First-principles data

We ran r2SCAN on a Ge-for-As substitution (site 2 of 2) in In6PAs2Sb3 (P3m1) (site fraction 1/6) and found that its substitution energy E_sub is 1.19 eV.
We ran LDA on a Li-for-Ga substitution in Ga2S2Te (I41md) (site fraction 1/12) and found that its calculated largest spacing between adjacent energy levels near the Fermi level is 0.642 eV and its calculated energy gap between occupied and unoccupied states is 0.642 eV.
When a Si-for-P substitution (site 5 of 5) in In4Al2P5Sb (P1) (site fraction 1/10) is calculated with TPSSh, the calculated energy gap between occupied and unoccupied states is 0.000 eV.
We ran HSE06 on ordered Hg0.25Zn0.75S0.5Se0.5 (Pmm2) and found that its hole effective mass m_h* harmonically averaged over directions is 0.338 m₀.
In the lab, Mg2SiO4 (forsterite, Pnma) shows a band gap of 8.8 eV. When Mg2SiO4 (Cmc21) is calculated with HSE06, the calculated largest spacing between adjacent energy levels near the Fermi level is 6.730 eV and the calculated energy gap between occupied and unoccupied states is 6.730 eV.
We ran PBEsol+U on Co substituting for Ge in rutile GeO2 (P42/mnm) (1 in 16) (remark: doubtful: the run may have ended in a false, metastable or unconverged electronic or spin state) and found that its net spin magnetisation per cell is 4.917 μB and its maximum spin magnetic moment on a single atom is 3.365 μB.
When an Al-for-B substitution in TaMo2B2 (P4/mbm) (site fraction 1/12) is calculated with revTPSS (remark: doubtful: it includes the strain energy of another functional's geometry), the substitution energy E_sub is 2.03 eV.
We ran LDA on a PuIn(110) slab (P4/mmm) (13.2 Å thin film) and found that its surface energy per unit area is 1.18 J/m².
We ran mBEEF on Lu substituting for La (7-fold site) in La3BiO7 (Cmcm) (1 in 12) (remark: doubtful: it includes the strain energy of another functional's geometry) and found that its substitution energy E_sub is 0.19 eV.
We ran r2SCAN on the (100) surface of Zn2In3 (P4/mbm) (7.2 Å film) and found that its E_vac − E_F is 4.22 eV.
When a Zn-for-Cu substitution in AgCuO2 (P63/mmc) (site fraction 1/8) is calculated with PBEsol, the density of states N(E) averaged over approximately E_F ± 0.4 eV is 0.635 states/eV per atom, the spin polarization P close to the Fermi level is 10.54 %, the net spin magnetisation per cell is 7.515 μB and the maximum spin magnetic moment on a single atom is 0.693 μB.
When In4Sn4Bi3Sb (P3m1) is calculated with r2SCAN, the calculated density is 7.635 g/cc, the average distance from each atom to its closest neighbor is 3.063 angstrom, the cell length a is 8.801 angstrom, the c-axis length is 5.456 angstrom, the mean interatomic distance between antimony and its 6 nearest neighbouring atoms is 3.063 angstrom and the mean interatomic distance between bismuth and its 6 nearest neighbouring atoms is 3.140 angstrom.
We ran PET-MAD-S 1.6 (machine-learned potential) on Au2Ag3 (R-3m) (remark: without LO-TO splitting) and found that its ω_max(Γ) is 153 cm⁻¹.
When a neutral O vacancy (site 2 of 4) in NaLaNiWO6 (P21/m) (40-atom cell) is calculated with r2SCAN, the net spin magnetisation per cell is 6 μB and the maximum spin magnetic moment on a single atom is 1.619 μB.
We ran r2SCAN on a Ca3Au2AgIn3(10-10) slab (P-62m) (6.8 Å thin film) and found that its surface energy per unit area is 0.93 J/m².
We ran r2SCAN+rVV10 on a neutral He interstitial in TlMnAlF6 (P312) (27-atom cell) and found that its net spin magnetisation per cell is 15 μB and its maximum spin magnetic moment on a single atom is 4.443 μB.
When the (10-11) surface of Ti2In2N (R-3m) (5.4 Å film) is calculated with HSE06, the calculated band-gap energy is 0.00 eV.
We ran r2SCAN on a Rh3Cu(100) slab (I4/mmm) (5.6 Å thin film) and found that its E_vac − E_F is 4.90 eV.
When a Se-for-Te substitution in V3Te2 (I4/mmm) (site fraction 1/10) is calculated with rVV10, the substitution energy E_sub is -0.76 eV.
When the (100) surface of RbKSb2S4 (C2) (7.6 Å film) is calculated with r2SCAN, the valence band maximum below the vacuum level is 4.37 eV.
We ran SevenNet-0 (machine-learned potential) on CuIrS2 (P21/m) and found that its volume is 18.7 Å³/atom.
When an In2B2PAs3(010) slab (Cm) (5.6 Å thin film) is calculated with PET-OMat-S (machine-learned potential), the surface energy per unit area is 0.22 J/m².
We ran PET-OMat-S (machine-learned potential) on neutral antisite Rh on the Fe sublattice in FeRhNi2 (P4/mmm) (32 atoms per supercell, pure elements as reference) and found that its formation energy E_f is 0.66 eV.
We ran LDA on the neutral Cd vacancy (site 2 of 3) in CdS (R3m) (S-rich limit, 24-atom supercell) (remark: doubtful: it includes the strain energy of another functional's geometry) and found that its formation energy E_f is 2.95 eV.